hybrid DFT (HSE06) predicts that PbBiTe2Br (R3m) has a calculated least direct gap of 1.68 eV.
DFT (r2SCAN) predicts that EuBiS2F (P4/nmm) has a density of 6.69 g/cm³, a cohesive energy of 4.24 eV/atom and a states at Fermi level of 0.99 per eV per atom.
DFT (r2SCAN) predicts that LuAu (Pnma) has a bulk modulus of 100 GPa.
DFT (r2SCAN) predicts that mercury titanate (R-3) has a formation energy of -2.10 eV/atom.